Calculated properties

1. TiGeSi [F222], -1% biaxial strain in the (001) plane: DFT-PBE density of electronic states g(E) within roughly 0.2 eV on either side of the Fermi level 0.372 states/eV per atom, strain energy 2.591 meV/atom, mean biaxial stress (tension positive) -2.702 GPa
2. W<sub>2</sub>Ta<sub>3</sub>C<sub>5</sub> [C2/m, #12], lattice fixed to that of Ta<sub>3</sub>Nb<sub>2</sub>C<sub>5</sub>: rev-vdW-DF2 density of electronic states g(E) within roughly 0.2 eV on either side of the Fermi level 0.374 states/eV per atom